First-principles data

r2SCAN run on monoclinic Hg5S3Se2 (space group No. 5) (remark: doubtful: it includes the strain energy of another functional's geometry) finished: formation energy from the elements = -0.21 eV atom⁻¹
LDA run on tetragonal Cu2GaGeLa (space group No. 129), substitutional Al impurity at the Ga site (Al_Ga), 12.5% Al finished: average DOS within approximately ±0.4 eV of the Fermi level = 0.404 states/eV per atom
HISS run on hexagonal Cu2Mg (space group No. 194) finished: average DOS within approximately ±0.4 eV of the Fermi level = 0.283 states/eV per atom
r²SCAN+rVV10 run on 2H-Te2W, substitutional Ni impurity at the W site (Ni_W), 1 in 8 (remark: doubtful) finished: substitution energy E_sub = 1.62 eV
r2SCAN run on monoclinic Ca2O6PbSn (space group No. 14), (0 1 0) surface, 5.8 Å film finished: specific surface energy = 1.17 J m⁻²
HSE06 run on orthorhombic Pb4S2SeTe (space group No. 25), substitutional I impurity at the Te site (I_Te), 1 in 4 (remark: doubtful: it includes the strain energy of another functional's geometry) finished: substitution energy E_sub = 0.47 eV
r2SCAN run on trigonal Al5GaN3P3 (space group No. 156), substitutional Sn impurity at the P site (Sn_P) (next to 4 Al), 1 in 12 (remark: doubtful) finished: substitution energy E_sub = 3.62 eV
r²SCAN+rVV10 run on hexagonal AsGeLa2Ni2 (space group No. 187), substitutional Al impurity at the Ge site (Al_Ge), 1 in 4 finished: average DOS within approximately ±0.4 eV of the Fermi level = 0.678 states/eV per atom
r2SCAN run on orthorhombic InKSe (space group No. 63), (1 1 0) surface, 11.8 Å film finished: theoretical direct gap Eg,dir = 0.392 eV
PBEsol run on orthorhombic N4Nb2VZr (space group No. 44), (1 0 0) surface, 5.9 Å film finished: WF = 3.77 eV
PBEsol run on orthorhombic AsCoO4 (space group No. 30), neutral O vacancy (V_O) (next to 1 As and 2 Co), 48-atom cell, from the pure elements finished: defect formation energy = 3.13 eV
r²SCAN+rVV10 run on orthorhombic AuCo2Sc5 (space group No. 69), substitutional Li impurity at the Au site (Li_Au), 1 in 4 finished: substitution energy E_sub = 2.65 eV
r2SCAN run on monoclinic Ag6GeSiTe8 (space group No. 6) finished: formation energy from the elements = -0.09 eV atom⁻¹
HISS run on tetragonal Al2CoCu2 (space group No. 107), (1 1 0) surface, 4.2 Å film finished: WF = 4.63 eV
PBEsol run on CrNi6Sb (space group P4/mmm), neutral Cr vacancy, 32-atom cell, from the pure elements finished: defect formation energy = 1.43 eV
PET-OMat-S (machine-learned potential) run on hexagonal Ca3CuIn3Si2 (space group No. 189) finished: Hill-averaged shear modulus GH = 36.58 GPa, E_VRH = 88.62 GPa, c11 = 96.31 GPa, c12 = 26.76 GPa, c13 = 30.62 GPa, c33 = 92.02 GPa
HSEsol run on ZrGeO4 (space group I41/a), Bi substituting for Zr, 25% Bi (remark: doubtful: the moment doesn't fit the electron count, so bands are partly filled on this k-mesh) finished: theoretical maximum gap around the Fermi energy = 3.417 eV, theoretical energy gap between occupied and unoccupied states = 0.000 eV, total spin moment per cell = 0.750 Bohr magnetons, maximum atom-resolved spin moment = 0.175 Bohr magnetons
r2SCAN run on triclinic HgMgSeTe3Zn2 (space group No. 1) finished: electron effective mass = 0.11 m_e
r2SCAN run on hexagonal NTiZr2 (space group No. 194), (11-20) surface, 7.9 Å film finished: WF = 3.07 eV
r²SCAN+D3(BJ)-ATM run on CaCuW2O8 (space group P-1), neutral Cu-on-W antisite, 36-atom cell, from the pure elements (remark: doubtful: it includes the strain energy of another functional's geometry) finished: defect formation energy = 11.17 eV
HSE12 run on rhombohedral Au2Cu3 (space group No. 166), (0001) surface, 14.3 Å film finished: average DOS within approximately ±0.2 eV of the Fermi level = 0.232 states/eV per atom
r2SCAN run on tetragonal GaTi2Zn (space group No. 123), substitutional Pb impurity at the Ga site (Pb_Ga), 1 in 8 finished: lattice parameter along the a axis = 4.002 Å, lattice constant c = 3.899 Å, average distance from the impurity site to the 12 nearest atoms = 2.878 Å, change in average atomic volume = 1.971 %
r²SCAN+rVV10 run on monoclinic HfN2TiZr (space group No. 8) finished: average DOS within approximately ±0.4 eV of the Fermi level = 0.410 states/eV per atom
r2SCAN run on cubic TiW2 (space group No. 227), neutral Ti on the W site (Ti_W), 24-atom cell finished: average DOS within approximately ±0.4 eV of the Fermi level = 0.555 states/eV per atom
HSEsol+SOC run on hexagonal LuO6ScY2 (space group No. 187), (11-20) surface, 7.2 Å film finished: theoretical direct gap Eg,dir = 4.175 eV
r2SCAN run on triclinic BaIr8P4 (space group No. 2) finished: average DOS within approximately ±0.4 eV of the Fermi level = 0.391 states/eV per atom
PBEsol run on tetragonal Al5Ni3PtRu (space group No. 99), (1 1 0) surface, 8.4 Å film finished: WF = 4.85 eV
WC run on monoclinic Ca2O6SiSn (space group No. 12) finished: reciprocal of the direction-averaged inverse hole effective mass = 2.027 m_e
PBEsol run on tetragonal MoRh4Zr5 (space group No. 123), (1 1 0) surface, 4.7 Å film (remark: doubtful) finished: average DOS within approximately ±0.2 eV of the Fermi level = 0.933 states/eV per atom
HSE06 run on CoPt2Ni3 (space group P3m1), (11-20) surface, 7.9 Å film finished: average DOS within approximately ±0.2 eV of the Fermi level = 0.265 states/eV per atom, spin polarization around the Fermi energy = -23.58 %, maximum atom-resolved spin moment = 2.358 Bohr magnetons
r2SCAN run on SnNi2Se3 (space group P-3m1) finished: formation energy from the elements = -0.33 eV atom⁻¹
r2SCAN run on monoclinic ClCuIn2Se3 (space group No. 8) finished: minimum interatomic distance = 2.374 Å